Formula & Case & Method & Remark & E$_{pot}$ − E$_{pot}$(slab at rest, projectile at ∞) [eV] \\
\hline
Si(111), with one OH on each top Si atom & one impact of a neutral 25 eV Ar atom, incident along the normal, aimed at a point 0.1 Å from the highest Si atom, on a line that passes 0.70 Å from H 2.1 Å above the top and 0.18 Å from O 1.7 Å above the top, slab at 0 K, at the moment of the greatest force on the projectile & r²SCAN+rVV10 on r²SCAN geometries & not checked against measurements; one trajectory, not a mean & 10.90 \\
(101) α-cristobalite SiO$_2$ with an OCH$_3$ density of 4.9 nm⁻² & one impact of a neutral 25 eV Ar atom, incident along the normal, on a line that passes 2.00 Å from H 1.9 Å above the top and 1.51 Å from H 0.6 Å above the top, slab at 0 K, at the moment of the greatest force on the projectile & r²SCAN+rVV10 on r²SCAN geometries & not checked against measurements; one trajectory, not a mean & 12.51 \\